Calculated properties

Within HSE06 on r2SCAN geometries, an O atom (bonded to 3 In at 2.09 to 2.11 Å) in amorphous In-Zn oxide (In:Zn = 5:1) (defect-free, quenched sample 6) (remark: such values missed their lab check; a learned potential made the glass) is found to have a quadrupole coupling C_Q of ¹⁷O of 4.09 MHz.

The recoil ejection of AlF from the surface of rearranged form of amorphous Al2O3 with F, then modified (O replaced by 2 F: 1.8 per nm²) (Al at z_top − 1.46 Å (z_top = highest atom), AlF kicked as one unit along the outward normal, bonded to the surface via 1 Al-O and 3 Al-F, A = 1.11 nm², T = 0 K) was studied in r²SCAN (remark: not checked against measurements; a learned potential made the glass), where its frozen-atom removal energy (to take neutral AlF far away with every atom frozen) equals 12.53 eV.

Within PBEsol, perovskite SrTiO3 with 2 Nd for Sr and 2 Al for Ti in 8 formula units (one quasi-random cell, stress-free, space group Cm, pseudocubic axes a ≤ b ≤ c) (remark: not checked against measurements) is found to have a lattice constant a of 3.841 Å, a lattice constant b of 3.858 Å, a lattice constant c of 3.858 Å, a volume per formula unit of 57.18 Å³, a mean bond angle at the anions that join octahedra of 167.3 degrees and a largest deviation of a cell angle from 90° of 0.2 degrees.

Within a mean-field microkinetic model on rev-vdW-DF2 (worse than guessing on published processes), thermal ALD of Al3Ti on Al-terminated Al3Ti(110) from TiCpCl3, then Al(CH3)3, then H2 (doses: 10 Pa for 2 s then 100 Pa for 10 s then 100 Pa for 10 s, with 5 s purges) (remark: this model missed its lab check; the model has no sink for the precursor's carbon, so any that stays limits growth; no growth of Al3Ti, with solid TiC favoured; that may be false, as this functional puts deposition too far uphill) is found to have a net Al growth per cycle (200 °C) of -0.0071 atoms/nm², a net Ti growth per cycle (200 °C) of 0.00 atoms/nm², a net Al growth per cycle (300 °C) of 0.011 atoms/nm² and a net Ti growth per cycle (300 °C) of 0.00 atoms/nm².

Within HSE06 on r2SCAN geometries, SrTiO3 in the cubic Pm-3m structure with 6.25% of the Ti atoms replaced by Zr (1.0×10²¹ cm⁻³) (periodically repeated neutral dopants, lattice constants fixed at the undoped r2SCAN values, no SOC) (remark: not checked against measurements; forms that distort the whole host were lower) is found to have a number of free carriers per dopant in the host's bands of 0.00 and a computed gap between the doped cell's filled and empty bands (at the sampled k-points) of 3.378 eV.

Within optB86b-vdW on r2SCAN geometries, Ga interstitial migration in molybdenum monocarbide [P-6m2, No. 187] (remark: not checked against measurements) is found to have a migration barrier (within the (001) plane) of 1.27 eV, a upper bound on the migration barrier (in all three dimensions) of 4.42 eV and a solution energy at the highest saddle (against bulk Ga) of 8.35 eV.

Dissolved Na in NbN [P-6m2] (rich limits set by the pure elements or spontaneous vacancies, ignoring other compounds) was studied in PBEsol on r2SCAN geometries (remark: the same calculation in r2SCAN missed its lab check; a structure wasn't relaxed in its final electronic state; this route is in doubt), where its equilibrium activation energy of diffusion by Nb vacancies, from its most stable site (Nb-rich) equals 5.69 eV and its equilibrium activation energy of diffusion by Nb vacancies, from its most stable site (N-rich) equals 3.03 eV.

Within LDA, a bilayer of GaSe-type GaInS2 (S-Ga-In-S from the bottom) on SnS2 in AbC BccB stacking (stacking order: bottom → top, anions: uppercase, in-plane lattices: strained to match) (remark: not checked against measurements) is found to have an energy relative to AbC AbbA stacking of 1.97 meV per unit cell, an interlayer spacing between the facing atomic planes of 2.898 Å, an electrostatic potential step (vacuum above minus below) of -321.1 mV, an interlayer shear mode of rigid layers of 18.5 cm-1 and an interlayer breathing mode of rigid layers of 32.7 cm-1.

Pca21 HfO2 with Se replacing 6.25% of the anions (mechanically free, Hf32O60Se4 cell, monodomain, long axis as 1, polarization as 3, sign of P taken from the fluorite reference) was studied in HSE06 (remark: not checked against measurements), where its elastic constant C44 equals 73 GPa, its elastic constant C55 equals 82 GPa and its elastic constant C66 equals 103 GPa.

Within optB86b-vdW on r2SCAN geometries, substitutional In on the Al site (In_Al) in vanadium aluminum carbide [P6_3/mmc, No. 194] (remark: not checked against measurements) is found to have a solution energy (against bulk In and bulk Al) of 0.84 eV.

Within HSE06, a Si atom (bonded to 3 Si at 2.33 to 2.38 Å and 1 Al at 2.41 Å; bonded to the added Al; 1.9 Å into the Si from the interface) at a Si dangling bond (backed by three Si, a model of the Pb1 centre) with Al in place of the Si (charge 0; 0.8 Å into the Si from the interface) in a stack of SiO2 on (001)-oriented Si (remark: one small model of the interface) is found to have an intrinsic-atomic-orbital (IAO) charge of Si (ground state) of -0.17 e.

Within BEEF-vdW on rev-vdW-DF2 geometries, an ordered monolayer of the phosphonic acid C8H19O3P (R-PO(OH)2 → RPO3H* + ½ H2, R = octyl) on bare Pt(111) (5 molecules per nm², 1 per cell) (remark: this kind of calculation missed its lab check; such changes were mostly too negative; includes a rearrangement of the surface) is found to have a change in work function on coating of -2.12 eV.

CH4* → CH3* + H* on Si-terminated CoSi2(111) with 5.4 CH3 nm⁻² preadsorbed (supercell area of 1.12 nm²) was studied in harmonic transition-state theory on rev-vdW-DF2 (remark: this method missed its lab check on clean surfaces' barriers; the surface itself rearranges; the layer rearranges into a lower form than its reference), where its log10 of the backward rate constant in s⁻¹ (300 °C, per site at unit coverages) equals -3.0.

Within r²SCAN, a Ga atom (neighbours O at 1.82, 1.87 and 1.92 Å; H at 1.62 Å; nearest metal In at 2.96 Å; 1.62 Å from the defect) at an O vacancy holding one H (charge +1; as H on metal; the missing O was bonded to 3 In and 1 Ga; nearest metals Ga at 1.7 Å, In at 2.4 Å, In at 2.4 Å, In at 2.8 Å and Zn at 3.5 Å) in amorphous multicomponent oxide with In, Ga and Zn cations in a mole ratio of 5:1:6 (remark: not checked against measurements; a learned potential made the glass; without the cell's charged background, about 0.2 eV higher per unit of positive charge; with the core hole its sign may differ) is found to have an initial-state Ga 1s binding-energy shift (relative to its element's mean in the defect-free film) of 0.08 eV and an initial-state Ga 1s binding-energy shift (relative to the same atom without the defect) of 0.32 eV.

Within HSE06, a Ge vacancy near the interface of SiO2 on Ge(001) (3.4 Å into the Ge from interface 1, at a site bonded to 4 Ge) (remark: one site in one model; not converged with the cell's size; this method missed its lab check) is found to have a transition level above valence band of Ge (-1/-2) of 0.17 eV, a transition level below conduction band of Ge (-1/-2) of 0.49 eV, a transition level above valence band of amorphous SiO2 (-1/-2) of 3.57 eV and a transition level below conduction band of amorphous SiO2 (-1/-2) of 3.91 eV.

The reaction Ge-Se + HBr → Ge-Br + H-Se of one molecule with one Ge-Se bond in GeSe2 glass (local geometry of one site selected for a low transition state: Ge–Se 2.39 Å, Ge–Se–Ge 103°, 4 Se nearest neighbours at the attacked Ge, 2 Ge at the leaving Se) was studied in r2SCAN+rVV10 (remark: barely checked against measurements; a learned potential made the glass; probably about 0.2 eV too low, to judge by coupled cluster on molecules; the highest of 3 saddles; a higher saddle may lie on the way), where its activation barrier (from the molecule's lowest state beside the bond) equals 0.52 eV.

An O atom (bonded to 2 Ga and 1 Zn; 3.05 Å from the defect) at an O vacancy (charge +2; the missing O was bonded to 2 Ga and 1 Zn; nearest metals Zn at 2.8 Å, Ga at 2.9 Å, Ga at 3.0 Å, Zn at 3.0 Å and Ga at 3.3 Å) in amorphous Ga-Zn oxide (Ga:Zn = 1:2) was studied in LAK on r2SCAN geometries (remark: such values missed their lab check; a learned potential made the glass; includes a lasting rearrangement of the glass), where its quadrupole coupling C_Q of ¹⁷O equals 4.99 MHz.

the reaction Cu(CH3CH(CH2)CH3)* → Cu(CH3C(CH2)CH3)* + H* on Al/Cu-terminated η2-CuAl(001) (axes b < c < a) was studied in RPBE//rev-vdW-DF2 (remark: the barrier may be too low, as DFT didn't follow the whole path), where its activation barrier from the adsorbed reactant equals 0.82 eV.

Within HSE06-D3(BJ)//r2SCAN+rVV10, the etch step (*O)2SiF2 + Cl2(g) → (*O)SiClF2 + *OCl (Cl2 breaking the Si-O back bond; once the site has reacted with 1 HF) on a-SiO2 slab carrying 1.4 free OH per nm² of surface (Si center, neighbors before reaction F (1.58 Å), F (1.58 Å), O (1.59 Å) and O (1.61 Å), scission of the 1.61 Å bond, 1.45 nm² cell) (remark: not checked against measurements; one patch of a glass that a learned potential made; one site of one small amorphous model; the surface is metastable, as it has a lower form) is found to have an adsorption energy before reaction (negative if bound) of -0.38 eV.

The band of the up-and-down vibration of H bonded to three Mo (mixed with the in-plane vibration of H bonded to three Mo; one mode per cell) at the reacting site after the step H2O → OH* + H* (H2O dissociates at a bond to H) on bare Mo(110) surface (1.1 nm² surface cell) was studied in PBEsol (remark: not checked against measurements; the product may have lower forms), where its infrared intensity (per cell, field normal to the surface) equals 1.0 km/mol.

An ordered monolayer of the amine C8H19N (R-NH2 → RNH2*, R = octyl) on bare Al(111) (3.63 molecules per nm², 1 per cell) was studied in rev-vdW-DF2 (remark: not checked against measurements; a thicker slab binds a little more weakly), where its reaction energy per molecule (from the uncoated surface and the gas, negative if favourable) equals -1.32 eV and its reaction energy per area (from the uncoated surface and the gas, negative if favourable) equals -4.8 eV/nm².

Within transition-state theory on PBEsol with r2SCAN+rVV10's prefactor, atomic Fe on a single SnS2 sheet (1T polytype, isolated adatom) (remark: the same calculation in r2SCAN+rVV10 missed its lab check on barriers) is found to have a rate per path of hopping in the easiest direction (25 °C) of 1.6e-05 s⁻¹, a rate per path of hopping in the easiest direction (100 °C) of 0.055 s⁻¹, a rate per path of hopping in the easiest direction (250 °C) of 600 s⁻¹ and a rate per path of hopping in the easiest direction (400 °C) of 100000 s⁻¹.

The reaction H2S(g) → SH* + H* (dissociative adsorption; SH goes to the Ga atom and H to the P atom) at the two atoms of one dimer (bare Ga and bare P) on clean mixed-dimer 2×4 reconstruction of GaP(001) (cell area 2.36 nm²) was studied in r2SCAN+rVV10 (remark: this method missed its lab check on barriers), where its activation barrier (from the adsorbed state) equals 0.27 eV, its transition-state energy (relative to the separated reactants) equals -0.31 eV and its reverse barrier equals 0.99 eV.

Within r2SCAN+rVV10, the band of the torsion of OH bonded to Ga (one mode per cell) at the reacting site before the step O-ZrCl3* + H2O → O-ZrCl2(OH)* + HCl (earlier: ZrCl4 binds at O-H and loses Cl as HCl) on amorphous InGaZnO4 surface with 6.9 OH groups per nm² (1.2 nm² surface cell) (remark: such values missed their lab check in r2SCAN+rVV10; one small patch, and a learned potential made the glass; other bonds also changed, which the equation doesn't show) is found to have a harmonic wavenumber of 567 cm-1 and a harmonic wavenumber with D in place of H of 417 cm-1.

Within r2SCAN ΔSCF on r2SCAN+rVV10 geometries, a Si atom (in C3H9Si; bonded to 3 C, and to O of the surface) of reacted SiHMe3 (split into C3H10OSi (with OH from the slab, with no bond to the surface) and H (on Si)) on Si0.5Ge0.5(100) slab with one Si-bound OH and one Ge-bound H per dimer, alternating between the two sides of the row (coverage = 0.82/nm2) (remark: its lab check passed, but had no case like this; one random arrangement of the alloy; other products may be lower) is found to have a core-level Si 2p3/2 binding energy (from the vacuum level of the adsorbate-free surface, calibrated to one measured line) of 105.15 eV, a core-level Si 2p3/2 binding-energy shift (relative to the substrate's own line) of 1.51 eV, an initial-state part of the Si 2p3/2 shift (relative to the substrate's own line) of -0.55 eV and a final-state (screening) part of the Si 2p3/2 shift (relative to the substrate's own line) of 2.06 eV.

Within r2SCAN on HSE06 geometries, Cu on Zn's site next to interstitial Li in wurtzite ZnO [P63mc] (charge +1, spin 1/2, about C1 symmetry, nucleus: Cu with 4 O at 1.87 to 2.29 Å and 1 Li at 2.41 Å, part of the defect and with the most spin) is found to have a net spin on the atom (in its Voronoi cell) of 0.649 electrons.

Within r2SCAN with a full core hole, an O atom (neighbours Zn at 1.94 Å (which has 4 O), Zn at 2.02 Å (4 O), In at 2.11 Å (5 O), In at 2.31 Å (5 O); 2.4 Å from the defect) at an O vacancy (charge +2; the missing O was bonded to 2 In and 2 Zn; nearest metals Zn at 2.3 Å, Zn at 2.4 Å, In at 2.4 Å, In at 2.7 Å and Zn at 2.9 Å) in amorphous In-Zn-O with In:Zn = 1:5 (broadened by 1 eV, energy scale aligned to the experimental peak of ZnO) (remark: not checked against measurements; a learned potential made the glass) is found to have a peak cross-section of the O K-edge absorption (1st of 3 peaks) of 1.20 Mb, a peak cross-section of the O K-edge absorption (2nd of 3 peaks) of 0.56 Mb and a peak cross-section of the O K-edge absorption (3rd of 3 peaks) of 0.45 Mb.

O on N's site next to O on N's site in wurtzite AlN [P63mc] (charge -1, spin 1/2, about C1 symmetry, nucleus: Al with 3 N at 1.94 to 1.98 Å and 1 Al at 2.54 Å, 3.0 Å from the atom with the most spin) was studied in DD-PBE0 on HSE06 geometries (remark: this charge is never the stable one), where its quadrupole coupling eQVzz/h of ²⁷Al equals -9.30 MHz and its net spin on the atom (in its Voronoi cell) equals 0.162 electrons.

Within HISS, an O vacancy with added H near the interface of amorphous HfO2 on amorphous InGaZnO4 (2.0 Å into the amorphous InGaZnO4 from interface 2) (remark: one site in one model; a metastable level in HSE06; the glass itself may hold the carrier; the passivant doesn't stay bonded at the defect; its depth differs with its charge; the same calculation in HSE06 missed its lab check) is found to have a transition level above valence band of amorphous InGaZnO4 (+2/+1) of 2.83 eV.

Within dielectric-dependent r2SCAN hybrid on r2SCAN geometries, Cr on Si's site at the Frank partial of interstitial type in Si [Fd-3m] (Burgers vector 1/3⟨111⟩, line along ⟨110⟩, fault plane (111), core structure: 5/7 ring, with every atom fourfold, one defect per 15.4 Å of line) (remark: the same calculation in r2SCAN missed its lab check) is found to have a binding energy to the dislocation (positive if they attract, charge 0) of 1.58 eV.

Al on Hf's site next to S on O's site in monoclinic HfO2 [P21/c] (charge +3, on the O site with 3 Hf at 2.04 to 2.14 Å, atom: S with 2 O at 1.57 to 1.61 Å, 1 Al at 2.30 Å and 2 Hf at 2.68 to 3.32 Å, part of the defect) was studied in HSE06 ΔSCF on r2SCAN geometries (remark: such values missed their lab check, which had only other elements), where its core-level S 2p binding-energy shift (relative to S on O's site at charge 0) equals 6.15 eV.

gaseous GeH3(SH) (name: (sulfanyl)germane) was studied in binary-encounter-Bethe (BEB) theory on G0W0 levels//ωB97X-D3(BJ) (remark: not checked against measurements), where its total electron-impact ionization cross section at 70 eV equals 9.08 Å², its total electron-impact ionization cross section at 100 eV equals 8.39 Å², its total electron-impact ionization cross section at 200 eV equals 6.16 Å², its total electron-impact ionization cross section at 500 eV equals 3.39 Å² and its total electron-impact ionization cross section at 1000 eV equals 2.00 Å².